DFT results

Crystal	System	Functional	Remark	Hf 4f7/2 BE shift from the substrate signal [eV]
amorphous HfO2 with 6.7 OH per nm²	surface Hf atom (bonded to 6 O, and to Br of the adsorbate; 3.1 Å below the adsorbate-free surface's top heavy atom) beside reacted SiBr4 (split into Br3Si (on O) and Br (on Hf)), coverage 0.84 per nm²	PBEsol ΔSCF on r²SCAN+rVV10 geometries	its lab check passed, but had no case like this; one small patch, and a learned potential made the glass; other products may be lower; less sure for a transition metal in a compound	0.49